First-principles data

- a-HfO2, reaction Hf-O + H2O → Hf-OH + H-O of one molecule with one Hf-O bond, for a single typical 2.2 Å bond, target Hf 6-fold coordinated by O, leaving O 4-fold by Hf at 99°, 102° and 105° to the bond: PBE0-D3(BJ) on r²SCAN+rVV10 geometries (remark: the same calculation in r2SCAN+rVV10 missed its lab check on reaction energies; a learned potential made the glass; other bonds change too; the search is unsure in glasses with a metal; the attacked bond doesn't fully break) overall reaction energy from the free gas molecule and guest-free glass to the product (negative if downhill) 1.18 eV